Calculations on neutral interstitial phosphorus ($\mathrm{P_{i}}$) in Ga$_4$NP$_3$ (#115) (pure-element reservoirs, 32-atom supercell) with r2SCAN yield a formation energy of 1.3 eV. Calculations on a neutral Ti vacancy in ZrTiSi4 (Amm2) (30-atom cell, from the pure elements) with PBEsol yield a formation energy of 3.0 eV. With PBE, we obtain for neutral carbon on the mercury site (CHg) in Ti$_2$HgC$_2$ (#99) (pure-element reservoirs, 40-atom supercell) a formation energy of 2.7 eV. With r2SCAN, we obtain for a neutral S vacancy (4-fold site) in a sheet of TiS3 (32-atom cell, S-rich) a formation energy of 2.7 eV.